Calculated properties

We ran r2SCAN + spin-orbit coupling + Boltzmann transport with a constant mean free path on parkerite-type Ni₃Bi₂Se₂ (r2SCAN-relaxed structure, c < b < a) (remark: not checked against measurements) and found that its transverse orbital magnetoresistance ratio averaged over three axes for field times mean free path of 100 T nm is 1.3 %, its transverse orbital magnetoresistance ratio averaged over three axes for field times mean free path of 1000 T nm is 47 %, its three-axis-averaged longitudinal orbital magnetoresistance at Bλ = 100 T·nm is 0.64 % and its three-axis-averaged longitudinal orbital magnetoresistance at Bλ = 1000 T·nm is 18 %. When Lu₅Ir₃ (P6₃/mcm, no. 193) (r2SCAN lattice parameters and atomic positions) is calculated with r2SCAN + spin-orbit coupling + Boltzmann transport with a constant mean free path (remark: not checked against measurements), the transverse orbital magnetoresistance ratio averaged over three axes for field times mean free path of 100 T nm is 2.6 %, the transverse orbital magnetoresistance ratio averaged over three axes for field times mean free path of 1000 T nm is 68 %, the three-axis-averaged longitudinal orbital magnetoresistance at Bλ = 100 T·nm is 0.96 % and the three-axis-averaged longitudinal orbital magnetoresistance at Bλ = 1000 T·nm is 18 %.